Simulation summary

Formula & Space group & Case & Theory & Result \\
\hline
tetragonal ThMn$_{2}$Ge$_{2}$(103) surface & I4/mmm & - & DFT (r2SCAN) & vacuum work function 3.77 eV \\
monoclinic RuNbO$_{4}$(201) surface & C2/m & - & RPBE & O adsorption energy (RPBE) 0.83 eV; Cl adsorption energy (RPBE) -0.47 eV; RPBE adsorption energy of O relative to that of Cl 1.30 eV \\
triclinic InNbO$_{3}$(010) surface & P1 & - & DFT (r2SCAN) & E$_{surf}$ 0.60 J/m² \\
Mg8Zn7SnSi16As32 & I-4 & - & r2SCANh & density 4.14 g cm⁻³; formation energy ΔE$_{cp}$ relative to the most competing phases 42 meV/atom \\
Sc3AgN & I4/mcm, no. 140 & - & r2SCANh & calculated energy band gap 0.00 eV \\
triclinic K$_{8}$Ag$_{8}$Bi$_{7}$ScCl$_{40}$(2$\bar{1}$3) surface & P$\bar{1}$ & - & DFT (r2SCAN) & E$_{surf}$ 0.18 J/m² \\
monoclinic La$_{24}$ZrTi$_{11}$O$_{60}$ & Pm & - & DFT (r2SCAN) & E$_{f}$ -3.68 eV/atom \\
half-Heusler MgNiSb(110) surface & F$\bar{4}$3m & - & the study of adsorption in HSE06 (starting from r2SCAN's structures) & HSE06 adsorption energy of H -0.48 eV \\
triclinic Bi$_{14}$WO$_{24}$ & P1 & bismuth-site lead & r2SCAN, against HSE06's band edges & donor level below the CBM 2.29 eV; ionisation energy of the defect's deepest level with respect to the closer band edge 1.51 eV; E$_{A}$ − E$_{V}$ 1.51 eV; classical barrier for nonradiative carrier capture 0.78 eV; photon energy at the acceptor emission maximum 1.71 eV \\
MgAlCrO$_{4}$ spinel & Imma & - & DFT (r2SCAN) & E$_{f}$ -2.94 eV/atom \\
trigonal MgBe$_{2}$N$_{2}$ & P$\bar{3}$m1 & - & DFT (r2SCAN) & minimum anti-site pair energy 3.57 eV \\
hexagonal zirconium monotelluride & P$\bar{6}$m2 & - & DFT (r2SCAN) & bulk modulus 100 GPa \\